Within r2SCAN meta-GGA, a neutral vacant As site (next to 1 As, 2 Co and 1 Fe) in CoFeAs₄ (space group P2/m) (24 atoms/cell) (remark: doubtful: the average over energy may be far from the value at the Fermi level itself, and can even change the other way) is found to have a density of states within about 0.4 eV of the Fermi level of 0.355 states/eV per atom. Within r2SCAN meta-GGA, Cd on the Al site in L12 AlPt₃ (sublattice concentration 1/8) is found to have a density of states within about 0.4 eV of the Fermi level of 0.618 states/eV per atom. Neutral Al on the Si site in Al₃Ca₄Si (space group Pmm2) (32 atoms/cell) was studied in HISS, where its density of states within about 0.4 eV of the Fermi level equals 0.443 states/eV per atom. V₂FeO₄ (space group Fd3̄m) was studied in BEEF-vdW, where its density of states within about 0.4 eV of the Fermi level equals 0.746 states/eV per atom and its largest spin moment on one atom equals 3.382 μB. Within r2SCAN meta-GGA, Al on the Zn site in SnZnRh₄Sc₂ (space group R3̄m) (sublattice concentration 1/4) is found to have a density of states within about 0.4 eV of the Fermi level of 0.399 states/eV per atom. Within r²SCAN+D3(BJ), Hf₄S₅Se₂Te (space group Cm) (remark: doubtful: the average over energy may be far from the value at the Fermi level itself, and can even change the other way) is found to have a density of states within about 0.4 eV of the Fermi level of 0.132 states/eV per atom. Al on the Co site (next to 9 Co and 3 Ni) in Cu₂Ni₂Co₃ (space group R3m) (8.33% Al-doped) was studied in r2SCAN meta-GGA, where its density of states within about 0.4 eV of the Fermi level equals 0.838 states/eV per atom, its spin polarisation near the Fermi level equals -62.76 %, its net spin moment of the cell equals 24.25 μB and its largest spin moment on one atom equals 1.950 μB. Ti5Sn3 (space group P63/mcm) was studied in vdW-DF3-opt1, where its density of states within about 0.4 eV of the Fermi level equals 0.964 states/eV per atom. Within DFT-LDA, Ta substituting for U in USiS (space group P4/nmm) (1 in 8) is found to have a density of states within about 0.4 eV of the Fermi level of 1.551 states/eV per atom, a spin polarisation near the Fermi level of 44.00 %, a net spin moment of the cell of 11.3 μB and a largest spin moment on one atom of 1.609 μB. Ga₂TiZr₅C₂ (space group Amm2) was studied in DFT (PBEsol), where its density of states within about 0.4 eV of the Fermi level equals 0.714 states/eV per atom, its highest zone-centre vibration of the computed cell equals 582.6 cm⁻¹ and its energy of mixing from Ti3GaC and Zr3GaC in the Cmcm structure equals 21.83 meV/atom. Within r²SCAN+SOC, Ag on the In site (site 1 of 4) in In₉Y₂Ca (space group P4/mmm) (sublattice concentration 1/18) is found to have a density of states within about 0.4 eV of the Fermi level of 0.396 states/eV per atom. Within r2SCAN meta-GGA, Cl on the F site in AgPtF₆ (space group R3̄) (sublattice concentration 1/24) is found to have a density of states within about 0.4 eV of the Fermi level of 0.684 states/eV per atom. Nb₂B₃ (space group Cmcm) was studied in HSEsol+SOC, where its density of states within about 0.4 eV of the Fermi level equals 0.240 states/eV per atom. InAgIrMg (space group F4̄3m) was studied in MS0, where its density of states within about 0.4 eV of the Fermi level equals 0.383 states/eV per atom. Ni substituting for Al (3-fold site) in RhAl3 (space group P63/mmc) (1 in 24) was studied in HSE06 hybrid DFT, where its density of states within about 0.4 eV of the Fermi level equals 0.156 states/eV per atom. Pt₂MoSi₃ (space group Pmc2₁) was studied in rev-vdW-DF2, where its density of states within about 0.4 eV of the Fermi level equals 0.218 states/eV per atom. Within HSE06 hybrid DFT, P on the N site (next to 3 Hf and 3 V) in Ga₂V₃HfN₂ (space group P3m1) (sublattice concentration 1/8) is found to have a density of states within about 0.4 eV of the Fermi level of 0.312 states/eV per atom. Within DFT (PBEsol), Pd₃Pt (space group P6̄m2) is found to have a density of states within about 0.4 eV of the Fermi level of 1.690 states/eV per atom. Within HSE06 hybrid DFT, a neutral interstitial C atom in InAuPd₂ (space group P4/mmm) (32 atoms/cell) is found to have a density of states within about 0.4 eV of the Fermi level of 0.276 states/eV per atom. Within SOGGA11, neutral Mg on the Cu site in CuY₂Mg₃ (space group R3̄m) (24 atoms/cell) is found to have a density of states within about 0.4 eV of the Fermi level of 0.992 states/eV per atom. Mo substituting for Ta (site 2 of 3) in Ta2NbW3 (space group C2/m) (1 in 12) was studied in r²SCAN+SOC, where its density of states within about 0.4 eV of the Fermi level equals 0.675 states/eV per atom. Within r²SCAN+SOC, Al on the Mg site (next to 4 Ir and 10 Mg) in AgIr₂Mg₆ (space group P3̄m1) (sublattice concentration 1/24) is found to have a density of states within about 0.4 eV of the Fermi level of 0.380 states/eV per atom. Within DFT (PBEsol), Mn on the Co site (site 2 of 2) in NiPt₅Co₄ (space group P4/mmm) (25% Mn-doped) is found to have a density of states within about 0.4 eV of the Fermi level of 1.194 states/eV per atom, a spin polarisation near the Fermi level of -37.31 %, a net spin moment of the cell of 11.83 μB and a largest spin moment on one atom of 3.565 μB. Within DFT (PBEsol), IrBi3O7 (space group Cmcm) is found to have a density of states within about 0.4 eV of the Fermi level of 0.344 states/eV per atom.